Relaxed structures from a DFT study of Mg on Al's site at the Al core of the 30° Shockley partial in AlP (F-43m)

They can include metastable forms and reference structures, such as a clean host or a free molecule. Learned potentials proposed many of the starting structures, and made any amorphous part.

The defect in the dipole's cell (Al287MgP288, net moment 1 μB), relaxed in r2SCAN:
576
Lattice="20.7067 -18.9869 0.9243 19.6401 18.9869 -0.847 0 0 15.4947" pbc="T T T"
P 12.064 9.075 -0.36
Al 27.744 9.873 -0.303
P 16.601 5.92 -0.198
P 23.323 5.913 -0.16
Al 18.841 6.702 -0.163
Al 25.549 6.708 -0.21
P 18.816 9.073 -0.182
P 25.52 9.073 -0.222
Al 14.316 9.858 -0.249
Al 21.054 9.86 -0.175
P 14.342 12.237 -0.231
Al 16.593 13.022 -0.158
Al 23.289 13.02 -0.172
P 21.162 2.753 -0.078
Al 23.385 3.545 -0.094
Al 16.667 3.551 -0.13
P 21.056 12.23 -0.146
P 16.653 15.396 -0.08
P 23.308 15.39 -0.101
Al 18.904 16.203 -0.052
Al 14.695 0.397 0.03
Al 21.288 0.385 0.041
P 12.532 -0.45 0.098
Al 25.923 -2.779 0.24
Al 12.559 -2.823 0.261
P 28.286 -6.719 0.38
Al 10.364 -6.08 0.445
P 10.399 -3.757 0.448
P 30.543 -3.492 0.383
Al 30.531 -5.889 0.469
P 8.103 -6.761 0.573
Al 5.888 -2.794 0.689
Al 32.815 -2.73 0.765
P 5.93 -0.413 0.84
Al 3.772 0.425 0.924
P 39.785 -0.407 1.013
P 32.958 -0.349 1.063
Al 37.577 0.399 1.061
P 4.086 2.783 1.158
Al 6.368 3.542 1.234
P 6.418 5.918 1.329
Al 33.31 3.615 1.391
P 33.351 5.975 1.444
Al 8.681 6.678 1.5
P 9.255 -0.598 1.615
P 11.031 2.711 1.601
P 31.075 2.931 1.567
P 13.216 5.914 1.648
Al 28.871 6.786 1.621
P 28.866 9.135 1.627
Al 10.94 9.888 1.556
Al 13.271 3.54 1.72
P 26.669 5.93 1.724
Al 15.463 6.701 1.726
P 15.449 9.075 1.698
Al 24.405 9.861 1.724
P 24.4 12.228 1.749
P 17.803 2.76 1.829
Al 20.035 3.546 1.848
Al 26.725 3.559 1.785
P 19.969 5.916 1.782
Al 22.202 6.703 1.776
P 22.173 9.072 1.759
Al 17.694 9.861 1.752
P 17.709 12.234 1.779
Al 19.951 13.026 1.799
P 28.983 -0.423 1.908
P 24.507 2.757 1.852
P 19.999 15.399 1.875
Al 22.238 16.205 1.86
P 15.745 -0.401 2.012
P 22.403 -0.412 1.999
Al 11.367 0.377 1.955
Al 17.958 0.394 1.982
Al 24.613 0.388 1.992
P 18.085 -16.214 2.107
Al 20.322 -15.414 2.079
P 20.322 -3.563 2.111
Al 15.858 -2.769 2.127
Al 22.552 -2.779 2.121
P 20.388 -13.042 2.16
Al 22.631 -12.255 2.174
Al 15.939 -12.233 2.214
P 15.941 -9.868 2.245
P 22.652 -9.882 2.202
Al 18.173 -9.084 2.202
Al 24.897 -9.101 2.249
P 18.149 -6.716 2.188
P 24.886 -6.727 2.223
Al 20.381 -5.932 2.175
P 13.646 -3.578 2.215
P 27.085 -3.567 2.209
Al 31.041 0.655 2.164
Al 13.681 -5.945 2.26
Al 27.13 -5.94 2.293
Al 9.235 -2.904 2.305
Al 29.321 -2.745 2.25
P 29.407 -9.917 2.385
Al 11.473 -9.111 2.372
P 11.466 -6.759 2.397
P 31.665 -6.704 2.432
Al 6.988 -5.974 2.523
Al 33.923 -5.94 2.615
P 7.001 -3.612 2.577
P 33.974 -3.559 2.686
Al 7.244 0.381 2.655
Al 36.248 -2.783 2.783
P 2.726 -0.406 2.859
Al 0.527 0.406 2.903
P 36.441 -0.411 2.965
Al 34.225 0.38 3.02
P 7.549 2.711 3.153
P 34.387 2.761 3.292
Al 32.24 6.754 3.403
Al 9.834 3.459 3.481
P 9.819 5.857 3.46
P 29.994 6.034 3.538
P 12.066 9.077 3.513
Al 30.029 3.688 3.551
Al 12.064 6.687 3.564
Al 14.317 9.864 3.622
Al 27.748 9.898 3.577
P 14.338 12.245 3.637
P 14.417 2.756 3.694
P 27.856 2.762 3.714
Al 16.659 3.545 3.747
P 16.599 5.916 3.677
P 23.326 5.92 3.716
Al 18.839 6.703 3.711
Al 25.551 6.717 3.662
P 18.819 9.075 3.692
P 25.525 9.084 3.653
Al 21.057 9.865 3.699
P 21.068 12.238 3.727
Al 16.59 13.026 3.716
Al 23.304 13.034 3.701
P 21.165 2.757 3.798
Al 23.388 3.551 3.779
P 16.645 15.401 3.793
P 23.355 15.408 3.768
Al 18.897 16.203 3.822
P 19.084 -0.403 3.928
P 25.747 -0.409 3.943
Al 14.57 0.392 3.912
Al 21.297 0.389 3.925
Al 27.964 0.379 3.883
P 21.429 -16.209 4.007
Al 23.681 -15.414 4.026
Al 19.199 -2.77 4.04
P 12.34 -0.414 3.981
Al 16.974 -15.418 4.056
P 17.038 -13.043 4.136
P 23.75 -13.04 4.111
Al 19.274 -12.25 4.104
P 19.288 -9.877 4.136
Al 21.527 -9.091 4.136
P 21.511 -6.719 4.119
Al 17.03 -5.929 4.127
Al 23.751 -5.938 4.147
P 16.977 -3.561 4.067
P 23.696 -3.567 4.077
Al 12.499 -2.781 4.132
Al 25.933 -2.773 4.115
Al 26.004 -12.263 4.181
P 26.034 -9.883 4.197
Al 14.827 -9.085 4.193
P 14.805 -6.722 4.188
P 30.569 -3.466 4.244
P 12.602 -9.881 4.283
Al 28.285 -9.098 4.299
P 28.296 -6.706 4.25
Al 10.32 -5.933 4.317
Al 30.541 -5.872 4.337
P 10.282 -3.553 4.313
P 8.098 -6.731 4.451
Al 5.956 -2.779 4.558
Al 32.865 -2.761 4.63
P 6.171 -0.404 4.647
Al 3.935 0.397 4.758
Al 31.133 0.648 4.77
P 39.749 -0.407 4.891
Al 37.542 0.401 4.932
P 33.202 -0.429 5.003
P 4.115 2.768 5.02
Al 6.39 3.527 5.091
P 6.429 5.911 5.189
Al 33.344 3.634 5.257
P 33.364 5.989 5.321
Al 8.687 6.676 5.368
Al 10.941 9.891 5.428
P 11.008 2.706 5.487
P 31.138 2.903 5.466
P 13.211 5.908 5.525
Al 28.88 6.773 5.489
P 28.869 9.127 5.498
Al 13.253 3.529 5.602
Al 26.727 3.561 5.636
P 26.673 5.931 5.593
Al 15.458 6.699 5.599
Al 22.199 6.705 5.649
P 15.448 9.075 5.569
P 22.171 9.073 5.634
Al 17.693 9.862 5.624
Al 24.402 9.863 5.597
P 17.712 12.236 5.65
P 24.397 12.228 5.627
P 17.801 2.761 5.702
P 24.513 2.757 5.722
Al 20.032 3.548 5.72
P 19.967 5.917 5.656
Al 19.954 13.03 5.669
P 20.01 15.403 5.741
Al 22.253 16.212 5.722
P 15.732 -0.401 5.847
P 29.211 -0.349 5.825
Al 17.945 0.394 5.837
P 22.422 -0.407 5.879
Al 11.232 0.369 5.939
Al 24.64 0.39 5.863
P 18.08 -16.213 5.976
Al 20.319 -15.412 5.951
P 20.389 -13.04 6.032
Al 22.632 -12.247 6.047
P 20.327 -3.558 5.99
Al 15.841 -2.768 5.989
Al 22.56 -2.774 5.997
Al 15.95 -12.224 6.087
P 15.945 -9.86 6.123
P 22.657 -9.874 6.075
Al 18.177 -9.078 6.078
Al 24.904 -9.092 6.123
P 18.152 -6.71 6.067
P 24.901 -6.714 6.095
Al 13.673 -5.936 6.122
Al 20.385 -5.927 6.051
P 13.626 -3.571 6.062
P 27.122 -3.541 6.077
Al 29.365 -2.707 6.116
Al 11.468 -9.1 6.219
P 11.454 -6.745 6.221
Al 27.148 -5.921 6.164
P 29.41 -9.916 6.255
P 31.665 -6.701 6.303
Al 9.215 -2.852 6.346
Al 6.982 -5.966 6.41
Al 33.928 -5.953 6.497
P 6.989 -3.613 6.482
P 33.983 -3.576 6.574
Al 36.253 -2.785 6.667
P 9.257 -0.563 6.722
P 2.771 -0.397 6.674
Al 0.559 0.404 6.741
Al 7.173 0.395 6.696
P 36.467 -0.413 6.877
Al 34.28 0.429 6.921
P 7.511 2.745 7.046
P 34.415 2.791 7.17
P 9.814 5.858 7.337
Al 32.242 6.77 7.272
Al 9.809 3.458 7.36
Al 30.012 3.654 7.394
P 30.008 6.005 7.407
Al 12.059 6.687 7.437
P 12.066 9.078 7.386
Al 27.742 9.885 7.446
Al 25.547 6.711 7.533
P 25.52 9.076 7.524
Al 14.319 9.858 7.498
P 14.346 12.236 7.515
P 14.427 2.756 7.567
P 27.839 2.787 7.588
Al 23.384 3.549 7.647
Al 16.659 3.553 7.619
P 16.599 5.923 7.551
P 23.321 5.917 7.587
Al 18.839 6.706 7.585
P 18.816 9.077 7.566
Al 21.054 9.865 7.573
P 21.06 12.236 7.601
Al 16.597 13.024 7.59
Al 23.294 13.031 7.575
P 23.328 15.401 7.645
Al 28.013 0.429 7.717
P 21.16 2.755 7.668
P 16.661 15.399 7.669
Al 18.916 16.204 7.695
P 12.474 -0.423 7.842
P 19.058 -0.399 7.799
P 25.806 -0.401 7.804
Al 14.647 0.392 7.787
Al 21.282 0.387 7.792
P 21.437 -16.209 7.872
Al 17.004 -15.405 7.935
Al 23.692 -15.418 7.886
P 16.959 -3.553 7.938
P 23.716 -3.558 7.949
Al 19.186 -2.767 7.911
P 17.049 -13.034 8.011
P 23.756 -13.043 7.976
Al 26.011 -12.272 8.046
Al 19.284 -12.244 7.979
P 19.297 -9.872 8.009
Al 21.535 -9.086 8.01
P 21.521 -6.714 7.991
Al 17.02 -5.922 7.999
Al 23.762 -5.931 8.019
Al 12.517 -2.791 8.01
Al 25.957 -2.77 7.984
P 26.036 -9.888 8.067
Al 14.818 -9.075 8.066
P 14.79 -6.709 8.06
P 28.295 -6.708 8.124
P 30.559 -3.479 8.123
P 12.586 -9.856 8.153
Al 28.286 -9.102 8.171
Al 10.354 -6.029 8.197
Al 30.54 -5.886 8.214
P 10.357 -3.707 8.205
P 8.102 -6.75 8.322
Al 5.914 -2.766 8.439
Al 32.842 -2.789 8.501
P 5.989 -0.391 8.589
Al 3.819 0.415 8.66
P 33.104 -0.408 8.816
P 39.813 -0.407 8.759
Al 37.608 0.404 8.807
P 4.089 2.78 8.902
Al 6.369 3.539 8.974
Al 33.371 3.64 9.135
P 6.42 5.918 9.072
P 33.359 5.99 9.189
Al 8.683 6.673 9.243
Al 31.121 0.643 9.278
P 31.127 2.932 9.348
Al 10.94 9.887 9.303
P 11.021 2.709 9.354
P 13.213 5.912 9.396
Al 28.881 6.771 9.353
P 15.447 9.076 9.448
P 28.87 9.124 9.365
Al 13.256 3.535 9.468
Al 26.714 3.569 9.525
P 19.965 5.916 9.529
P 26.671 5.935 9.465
Al 15.459 6.7 9.474
Al 22.197 6.704 9.522
P 22.169 9.072 9.506
Al 17.692 9.861 9.5
Al 24.401 9.861 9.469
P 17.71 12.235 9.528
P 24.395 12.226 9.497
Al 19.952 13.028 9.547
P 17.796 2.76 9.576
P 24.506 2.757 9.59
Al 20.028 3.547 9.592
P 20.006 15.401 9.625
Al 22.248 16.208 9.605
P 9.195 -0.577 9.671
P 22.431 -0.407 9.73
P 29.121 -0.389 9.741
Al 11.291 0.363 9.732
Al 17.935 0.394 9.728
Al 24.65 0.39 9.718
Al 20.335 -15.412 9.824
P 15.717 -0.398 9.766
P 18.098 -16.209 9.856
P 20.397 -13.04 9.906
Al 22.64 -12.252 9.918
P 22.66 -9.877 9.948
Al 18.177 -9.079 9.947
P 18.152 -6.711 9.931
Al 20.386 -5.927 9.919
P 20.329 -3.558 9.853
Al 15.838 -2.765 9.875
Al 22.562 -2.774 9.864
Al 15.952 -12.225 9.96
P 15.945 -9.862 9.989
Al 24.905 -9.095 9.994
P 24.9 -6.717 9.969
Al 13.669 -5.93 10.008
Al 27.146 -5.929 10.042
P 13.622 -3.563 9.961
P 27.119 -3.546 9.959
Al 29.374 -2.764 10.024
P 29.408 -9.919 10.13
Al 11.468 -9.097 10.117
P 11.452 -6.741 10.147
Al 9.213 -2.853 10.107
P 31.664 -6.705 10.181
Al 6.981 -5.97 10.272
P 6.991 -3.617 10.335
Al 33.927 -5.954 10.366
P 33.98 -3.577 10.439
Al 36.249 -2.785 10.531
Al 7.249 0.384 10.494
P 2.755 -0.403 10.606
P 36.459 -0.408 10.704
Al 0.549 0.403 10.653
Al 34.271 0.431 10.794
P 7.522 2.732 10.915
P 34.405 2.797 11.056
Al 9.811 3.449 11.223
P 9.816 5.851 11.212
Al 32.245 6.753 11.154
Al 29.99 3.668 11.33
P 30 6.015 11.271
Al 12.059 6.682 11.311
P 12.064 9.073 11.262
Al 27.749 9.891 11.315
P 14.407 2.75 11.443
P 16.594 5.912 11.425
Al 25.548 6.718 11.407
P 18.816 9.072 11.44
P 25.524 9.083 11.396
Al 14.314 9.862 11.373
Al 21.054 9.863 11.447
P 14.335 12.243 11.394
Al 23.3 13.03 11.448
P 21.162 2.756 11.537
P 27.822 2.779 11.465
Al 16.651 3.541 11.495
Al 23.382 3.551 11.52
P 23.324 5.919 11.458
Al 18.835 6.7 11.459
P 21.064 12.235 11.475
Al 16.587 13.025 11.464
P 16.641 15.401 11.544
P 23.347 15.405 11.522
Al 18.894 16.202 11.569
P 19.085 -0.404 11.659
P 25.764 -0.408 11.672
Al 14.548 0.386 11.681
Al 21.298 0.388 11.651
Al 27.968 0.421 11.677
P 21.433 -16.21 11.757
Al 16.997 -15.405 11.809
Al 23.684 -15.417 11.769
Al 19.283 -12.245 11.85
P 16.977 -3.563 11.805
P 23.702 -3.565 11.819
Al 19.199 -2.771 11.78
P 12.31 -0.409 11.779
P 17.048 -13.033 11.884
P 23.752 -13.043 11.858
Al 26.005 -12.264 11.923
P 19.293 -9.873 11.88
P 26.032 -9.885 11.943
Al 14.827 -9.085 11.937
Al 21.531 -9.089 11.881
P 14.805 -6.722 11.926
P 21.513 -6.717 11.863
Al 17.03 -5.929 11.869
Al 23.754 -5.938 11.891
Al 12.49 -2.772 11.894
Al 25.94 -2.777 11.865
P 12.601 -9.883 12.021
Al 28.284 -9.103 12.044
P 28.293 -6.713 12.001
P 30.568 -3.481 12.022
Al 10.316 -5.93 12.083
Al 30.539 -5.884 12.093
P 10.272 -3.548 12.106
P 8.097 -6.738 12.194
Al 5.948 -2.789 12.308
Al 32.871 -2.763 12.381
P 6.152 -0.413 12.452
Al 3.923 0.399 12.535
P 39.747 -0.407 12.635
P 33.183 -0.435 12.661
Al 37.538 0.399 12.685
P 4.106 2.77 12.775
Al 6.374 3.545 12.839
P 6.422 5.921 12.943
Al 33.331 3.656 13.029
P 33.372 6.007 13.073
Al 8.683 6.677 13.114
P 10.981 2.677 13.247
P 31.115 2.994 13.228
Al 28.878 6.77 13.229
P 28.869 9.123 13.235
Al 10.939 9.886 13.177
Al 13.24 3.511 13.349
P 13.201 5.893 13.273
P 26.667 5.936 13.337
Al 15.451 6.69 13.347
P 15.443 9.067 13.319
Al 24.402 9.856 13.344
P 17.805 2.759 13.446
Al 26.702 3.57 13.404
P 19.968 5.914 13.402
Al 22.201 6.701 13.396
P 22.17 9.069 13.38
Al 17.689 9.857 13.372
P 17.707 12.231 13.398
P 24.393 12.221 13.375
Al 19.949 13.025 13.417
P 24.495 2.755 13.463
Al 20.035 3.545 13.465
P 19.999 15.399 13.49
Al 22.238 16.209 13.47
P 15.755 -0.408 13.587
P 22.404 -0.412 13.605
P 28.995 -0.449 13.628
Al 17.963 0.393 13.577
Al 24.614 0.386 13.589
Mg 31.171 0.591 13.569
P 18.08 -16.216 13.732
Al 20.319 -15.416 13.701
P 20.324 -3.562 13.73
Al 15.855 -2.775 13.734
Al 22.555 -2.779 13.738
P 20.386 -13.043 13.781
Al 22.628 -12.254 13.793
Al 15.956 -12.216 13.837
P 22.649 -9.882 13.822
Al 18.18 -9.077 13.823
P 18.152 -6.711 13.809
P 24.881 -6.735 13.844
Al 20.385 -5.93 13.795
P 13.643 -3.584 13.802
P 27.078 -3.588 13.833
Al 11.233 0.357 13.778
P 15.949 -9.855 13.867
Al 24.894 -9.107 13.87
Al 27.125 -5.954 13.916
Al 13.682 -5.949 13.867
Al 29.311 -2.765 13.892
P 29.407 -9.918 14.004
Al 11.473 -9.118 13.965
P 11.466 -6.766 13.964
P 31.662 -6.708 14.057
Al 9.203 -2.899 14.145
Al 6.981 -5.987 14.153
P 6.977 -3.63 14.235
Al 33.919 -5.945 14.252
P 33.964 -3.568 14.34
Al 36.237 -2.788 14.416
P 2.743 -0.399 14.433
Al 0.535 0.404 14.494
Al 7.107 0.41 14.482
P 36.438 -0.417 14.623
Al 34.237 0.397 14.662
P 9.203 -0.589 14.824
P 7.5 2.75 14.796
P 34.394 2.773 14.923
Al 32.233 6.765 15.027
Al 9.802 3.469 15.112
P 9.809 5.863 15.086
Al 29.981 3.699 15.154
P 29.984 6.044 15.166
Al 12.058 6.685 15.185
P 14.432 2.754 15.311
P 27.816 2.776 15.33
P 19.067 -0.402 15.542
Al 27.879 0.399 15.482
P 21.431 -16.211 15.625
Al 23.683 -15.416 15.637
P 25.689 -0.417 15.555
Al 16.98 -15.414 15.685
P 23.749 -13.044 15.727
Al 19.276 -12.25 15.727
P 21.508 -6.723 15.739
Al 17.026 -5.927 15.746
P 16.969 -3.559 15.684
P 23.688 -3.573 15.696
Al 19.194 -2.77 15.657
P 17.042 -13.04 15.76
Al 26.004 -12.271 15.799
P 19.289 -9.878 15.756
P 26.03 -9.891 15.818
Al 14.821 -9.082 15.814
Al 21.527 -9.094 15.757
P 14.798 -6.717 15.806
Al 23.747 -5.943 15.767
P 12.589 -9.863 15.902
Al 28.281 -9.107 15.92
